Computed values

Calculations on monoclinic AgCo2InTe6 (P2_1, monoclinic) (no spin) with r²SCAN+rVV10 yield a D_calc of 6.89 g/cm^3, a cohesive energy Ec of 3.25 eV per atom and an electronic DOS g(EF) of 0.534 per eV per atom.

Calculations on tetragonal MnSi2Bi (P4/nmm, tetragonal) with r²SCAN+rVV10 yield a D_calc of 7.33 g/cm^3, an energy above the lowest-energy combination of other phases of 176 meV per atom, a cohesive energy Ec of 3.94 eV per atom and an electronic DOS g(EF) of 0.32 per eV per atom.

With r²SCAN+rVV10, we obtain for orthorhombic FeGa2S5 (Pmn2_1, orthorhombic) a D_calc of 4.03 g/cm^3, an energy above the lowest-energy combination of other phases of 42 meV per atom and a cohesive energy Ec of 3.98 eV per atom.

With r²SCAN+U, we obtain for tetragonal Mn2SnO6 (P4_2/mnm, tetragonal) a D_calc of 5.88 g/cm^3.

With DFT-r2SCAN, we obtain for Zn2WO5 (P212121) (no spin) a D_calc of 5.98 g/cm^3 and a cohesive energy Ec of 5.11 eV per atom.

Calculations on MoNBr2 (Ama2) with r²SCAN+U+rVV10 yield a D_calc of 4.74 g/cm^3 and an energy above the lowest-energy combination of other phases of 292 meV per atom.

With r²SCAN+rVV10, we obtain for Pt2Ga2Te5 (P63/mmc) a D_calc of 8.06 g/cm^3, an energy above the lowest-energy combination of other phases of 130 meV per atom, a cohesive energy Ec of 3.75 eV per atom and an electronic DOS g(EF) of 0.41 per eV per atom.

With r²SCAN+U, we obtain for rhombohedral CoInGaO4 (R3m, rhombohedral) a D_calc of 6.24 g/cm^3 and an energy above the lowest-energy combination of other phases of 10 meV per atom.

With revTPSS, we obtain for MoMn2B4 (Immm) a D_calc of 7.08 g/cm^3 and an electronic DOS g(EF) of 0.28 per eV per atom.

With r²SCAN+U, we obtain for trigonal Cu2Co3O5 (P3m1, trigonal) a D_calc of 6.24 g/cm^3 and an energy above the lowest-energy combination of other phases of 47 meV per atom.

With r²SCAN+U, we obtain for Na6Mn2AlO3F7 (P3m1) a D_calc of 3.26 g/cm^3 and an energy above the lowest-energy combination of other phases of 36 meV per atom.

With r²SCAN+rVV10, we obtain for tetragonal La2NbO4 (I4/m, tetragonal) a D_calc of 6.18 g/cm^3, an energy above the lowest-energy combination of other phases of 97 meV per atom and a cohesive energy Ec of 7.06 eV per atom.

Calculations on orthorhombic ZrO(NO3)2 (Pbcn, orthorhombic) with r²SCAN+rVV10 yield a D_calc of 3.30 g/cm^3, an energy above the lowest-energy combination of other phases of 67 meV per atom and a cohesive energy Ec of 4.80 eV per atom.

Calculations on tetragonal Cs4AuSn3 (I-4, tetragonal) with DFT-r2SCAN yield a D_calc of 5.02 g/cm^3, an energy above the lowest-energy combination of other phases of 21 meV per atom and a cohesive energy Ec of 2.36 eV per atom.

Calculations on rock-salt ScN (Fm-3m, cubic) with DFT-r2SCAN yield a D_calc of 4.30 g/cm^3 and a cohesive energy Ec of 6.58 eV per atom. Experiment gives it a density of 4.21 g/cm³ (cubic, theoretical density) and a cohesive energy of 6.7 eV per atom (rock-salt).

With r²SCAN+rVV10, we obtain for monoclinic Ti2AuZnSb3 (C2, monoclinic) a D_calc of 8.54 g/cm^3, an energy above the lowest-energy combination of other phases of 54 meV per atom, a cohesive energy Ec of 3.76 eV per atom and an electronic DOS g(EF) of 0.28 per eV per atom.